First-principles data

| formula | space group | case | functional | remark | result |
|---|---|---|---|---|---|
| wurtzite ZnO | - | Au dopant on a Zn site, ground-state structure at each charge state q | DD-r²SCAN | not checked against measurements | relaxation volume in charge state 0 7.0 Å^3; strain derivative of the formation energy in charge state 0 under tensile biaxial strain in the (001) plane -131 meV/%; rate of change of the formation energy with uniaxial-stress tensile strain along [100], q = 0, lowest value over orientations -72 meV/%; strain derivative of the defect formation energy for uniaxial stress along [100] (tensile strain positive), charge state 0, maximum over defect orientations -18 meV/% |
| cubic Sc2O3 | Ia-3 | Be interstitial, in the energetically most favorable arrangement on its migration route | HSE06 hybrid DFT | not checked against measurements | defect relaxation volume in charge state +2 at EF = E_VBM 8.4 Å^3; V_rel (q = +2, EF = CBM) 11.0 Å^3 |
| α-quartz SiO2 | P3221 | Li–C defect pair (Li(i)–C(Si)), ground-state structure at each charge state q | DD-r²SCAN | not checked against measurements | relaxation volume in charge state 0 0.8 Å^3 |
| monoclinic HfO2 | P21/c | Li–Si defect pair (Li(i)–Si(Hf)), ground-state structure at each charge state q | r2SCAN meta-GGA | not checked against measurements | defect relaxation volume in charge state -1 at EF = E_VBM 10.7 Å^3; V_rel (q = -1, EF = CBM) 9.9 Å^3; biaxial strain coefficient of the formation energy ((001) plane, tensile strain positive) in charge state -1, Fermi energy at the valence-band maximum -201 meV/%; strain derivative of the defect formation energy under uniaxial tension along [100], charge state -1, Fermi level at the VBM -139 meV/% |
| zincblende GaAs | F-43m | Ni dopant on a Ga site, ground-state structure at each charge state q | HSE06 hybrid DFT | - | defect relaxation volume in charge state -2 at EF = E_VBM -3.8 Å^3; V_rel (q = -2, EF = CBM) -41.3 Å^3; biaxial strain coefficient of the formation energy ((001) plane, tensile strain positive) in charge state -2, Fermi energy at the valence-band maximum 20 meV/%; rate of change of the formation energy with uniaxial-stress tensile strain along [110], q = -2, Fermi energy at the valence band edge, lowest value over orientations 0 meV/%; upper limit over orientations of the formation energy vs. tensile strain slope, uniaxial stress along [110], charge -2, Fermi energy at the valence band edge 20 meV/% |
| zircon (ZrSiO4) | - | P–La defect pair (P(Si)–La(Zr)), ground-state structure at each charge state q | HSE06 hybrid DFT | not checked against measurements | relaxation volume in charge state 0 15.8 Å^3; strain derivative of the formation energy in charge state 0 under tensile biaxial strain in the (001) plane -339 meV/%; rate of change of the formation energy with uniaxial-stress tensile strain along [100], q = 0, lowest value over orientations -165 meV/%; strain derivative of the defect formation energy for uniaxial stress along [100] (tensile strain positive), charge state 0, maximum over defect orientations -159 meV/% |
| cubic Y2O3 | - | Si–N defect pair (Si(Y)–N(O)), ground-state structure at each charge state q | DD-r²SCAN | not checked against measurements | relaxation volume in charge state 0 -12.9 Å^3; minimum dE_f/dε over defect orientations for biaxial tensile strain in the (001) plane, charge state 0 85 meV/%; largest (most positive or least negative) strain derivative of the formation energy among defect orientations, (001) biaxial tension, q = 0 148 meV/%; rate of change of the formation energy with uniaxial-stress tensile strain along [110], q = 0, lowest value over orientations 12 meV/%; strain derivative of the defect formation energy for uniaxial stress along [110] (tensile strain positive), charge state 0, maximum over defect orientations 67 meV/% |
| MgO | Fm-3m | Sc on Mg's site next to Sc on Mg's site, in its lowest form at each charge | HSE06 hybrid DFT | not checked against measurements | defect relaxation volume in charge state +1 at EF = E_VBM 9.5 Å^3; V_rel (q = +1, EF = CBM) 19.9 Å^3 |
| α-CaF2 | - | Y–O defect pair (Y(Ca)–O(F)), ground-state structure at each charge state q | HSE06 hybrid DFT | not checked against measurements | relaxation volume in charge state 0 0.0 Å^3; strain derivative of the formation energy in charge state 0 under tensile biaxial strain in the (001) plane 0 meV/%; dE_f/dε (uniaxial stress ∥ [110], tensile ε > 0, q = 0) 0 meV/% |
| wurtzite AlN | - | S–B defect pair (S(N)–B(Al)), ground-state structure at each charge state q | r2SCAN meta-GGA | not checked against measurements | defect relaxation volume in charge state +1 at EF = E_VBM 2.3 Å^3; V_rel (q = +1, EF = CBM) 9.1 Å^3; biaxial strain coefficient of the formation energy ((001) plane, tensile strain positive) in charge state +1, Fermi energy at the valence-band maximum 39 meV/%; rate of change of the formation energy with uniaxial-stress tensile strain along [100], q = +1, Fermi energy at the valence band edge, lowest value over orientations -6 meV/%; upper limit over orientations of the formation energy vs. tensile strain slope, uniaxial stress along [100], charge +1, Fermi energy at the valence band edge 53 meV/% |
| α-quartz GeO2 | P3121 | F–F defect pair (F(O)–F(O)), ground-state structure at each charge state q | DD-r²SCAN | the pair may not be bound; not checked against measurements | defect relaxation volume in charge state -2 at EF = E_VBM 0.2 Å^3; V_rel (q = -2, EF = CBM) -15.0 Å^3; biaxial strain coefficient of the formation energy ((001) plane, tensile strain positive) in charge state -2, Fermi energy at the valence-band maximum -47 meV/%; rate of change of the formation energy with uniaxial-stress tensile strain along [100], q = -2, Fermi energy at the valence band edge, lowest value over orientations -26 meV/%; upper limit over orientations of the formation energy vs. tensile strain slope, uniaxial stress along [100], charge -2, Fermi energy at the valence band edge -12 meV/% |
| tetragonal HfSiO4 | I41/amd | Fe dopant on a Hf site, ground-state structure at each charge state q | HSE06 hybrid DFT | not checked against measurements | defect relaxation volume in charge state -2 at EF = E_VBM 4.6 Å^3; V_rel (q = -2, EF = CBM) -3.3 Å^3 |
| HfZrO4 | Pc | La on Hf's site next to W on Hf's site, an ordered alloy, in its lowest form at each charge | r2SCAN meta-GGA | not checked against measurements | defect relaxation volume in charge state -1 at EF = E_VBM 12.6 Å^3; V_rel (q = -1, EF = CBM) 10.5 Å^3 |
| α-Al2O3 | - | Ir interstitial, ground-state structure at each charge state q | HSE06 hybrid DFT | not checked against measurements | defect relaxation volume in charge state +2 at EF = E_VBM 19.0 Å^3; V_rel (q = +2, EF = CBM) 35.4 Å^3 |
| RuSi | Pm-3m | Ar migration by the interstitial mechanism, at rest Ar takes a site of Si and pushes that atom out, at the highest saddle for diffusion in three dimensions, Ar next to 2 Si and 4 Ru, host Si displaced off the lattice sites | r2SCAN meta-GGA | rough, from a coarse k-mesh | V_rel 34.1 Å^3 |
| Si2N2O | Cmc21 | Al on Si's site next to Al on Si's site, in its lowest form at each charge | HSEsol | not checked against measurements | defect relaxation volume in charge state -1 at EF = E_VBM 14.7 Å^3; V_rel (q = -1, EF = CBM) 5.3 Å^3 |